{"compound": "trirutile-type MgTa₂O₆", "system": "(001) facet, 9.2 Å film", "method": "HSE06@PBE", "IP [eV]": 8.9}
{"compound": "K2HgO2", "space_group": "I4/mmm", "system": "(100) surface, 5.8 Å film", "method": "GGA-PBEsol", "IP [eV]": 3.1}